Simulation summary

TiSnS4 in P3m1 (on the lattice of ZrSnS4) was studied in HSE, where its calculated min. direct gap equals 1.288 eV.

SnPbLi2 in No. 123 (+1.5% [110] uniaxial strain) was studied in MACE-MPA-0 (machine-learned potential), where its strain energy per atom equals 0.351 meV/atom and its uniaxial tensile stress (negative in compression) equals 0.328 GPa.

Within PET-OMAD-S (machine-learned potential), LaCa2CP in No. 99 (-0.75% equibiaxial strain in (001)) is found to have a strain energy per atom of 0.602 meV/atom and a ⟨σ∥⟩ (tension positive) of -0.490 GPa.

Pt2CuAl in P4/mmm (+3.6% uniaxial strain along [001], other dimensions held) was studied in r2SCAN+rVV10, where its density of states within about 0.2 eV of the Fermi energy equals 0.220 states/eV per atom.

K2LiFeF6 in P-3m1 was studied in GGA-PBE, where its maximum atom-resolved spin moment equals 3.897 μB.

Within GGA-PBE, PbSi in No. 221 is found to have an average volume per atom of 24.1 Å³ per atom.

cubic NbSrO3 (-2.25% equibiaxial strain in (001)) was studied in MACE-MPA-0 (machine-learned potential), where its strain energy per atom equals 17.84 meV/atom and its ⟨σ∥⟩ (tension positive) equals -9.991 GPa.

HfGe2Si3N8 in No. 5 was studied in HSE06@PBE, where its calculated min. direct gap equals 3.365 eV.